Formula	Symmetry	Case	Theory	Remark	Result	measured
Au (gold)	Fm3̄m	(111) slab, 7.1 Å thick	PBEsol	-	surface energy 0.96 J m-2	Au (Fm-3m): mean surface energy 1.41 J/m² (at melting point, in vacuum, zero creep)
Ta2CuPtAl4	Cmmm	-	EAM (force field)	doubtful: it relaxed to a cell whose proportions differ from the given one's by over 8%	cell volume per atom 16.1 Å3/atom	-
GeSi₅N₈	Pm	neutral vacant N site (site 1 of 8), pure-element reservoirs, 28-atom supercell	PBE+D3(BJ)	doubtful: it includes the strain energy of another functional's geometry	formation enthalpy 5.38 eV	-
TaNbC₂	R3̄m	neutral O interstitial defect, pure-element reservoirs, 32-atom supercell	MACE-MPA-0 (machine-learned potential)	-	formation enthalpy 2.23 eV	-
Pb₄S₃Se(112̄0) surface	R3̄m	6.4 Å thick	PBE	-	average nearest-neighbor distance 2.769 angstrom; vertical distance between the film's topmost and bottommost nuclei 4.255 angstrom; shortest interatomic distance 2.678 angstrom	-
Li₂AgF₆	P4₂/mnm	-	PBEsol	-	formation energy per atom -1.82 eV/atom	-
rhombohedral indium(III) oxide(0001) surface	-	9.7 Å thick	TPSS	-	EA 4.73 eV	In2O3 (Ia-3): electron affinity 4.5 eV
CsCl-type VMn	-	-	PW91	doubtful: the average over energy may be far from the value at the Fermi level itself, and can even change the other way	density of states N(E) averaged over approximately E_F ± 0.4 eV 0.489 states/eV per atom	-
Ge₂SSe	Pmc2₁	two-dimensional (2D) nanosheet, 1-layer slab	rev-vdW-DF2	-	cleavage energy 0.50 J m-2	-
Si4C	I-4m2	-	LDA	-	cell volume per atom 15.2 Å3/atom	-
Ba₂HfZrO₆	P4/mmm	substitutional F on the O site (next to 2 Hf), site fraction 1/18	PBEsol	-	calculated widest DOS gap near the Fermi level E_F 3.328 eV; calculated occupied-unoccupied gap 0.000 eV	-
low quartz (silicon dioxide)	-	(0001) slab, 5.5 Å thick	r²SCAN	-	EA 4.38 eV	SiO2 (phase not stated): electron affinity 0.9 eV
Ag3Cu3In2	Pmm2	-	PBEsol	-	a 3.720 angstrom; b-axis length 4.115 angstrom; length of lattice vector c 8.206 angstrom	-
MgZnTe₂(112̄0) surface	P3m1	4.4 Å thick	PBEsol	-	EA 3.01 eV	-
Ta3Ge4Si2	C222	(001) surface, 20.0 Å film	PET-OMAD-S (machine-learned potential)	-	surface energy 1.64 J m-2	-
Ru₂Pt₂NiAl₅	P4mm	neutral vacant Al site (next to 6 Al, 4 Pt and 4 Ru), pure-element reservoirs, 40-atom supercell	SevenNet-l3i5 (machine-learned potential)	-	formation enthalpy 2.85 eV	-